Calculated properties

When CoPt3Ni2 (C2/m) (+1.5% biaxial strain in the (001) plane, other dimensions held) is calculated with SevenNet-l3i5 (machine-learned potential), the E_strain is 8.422 meV/atom and the mean in-plane normal stress in the tension-positive convention is 6.321 GPa.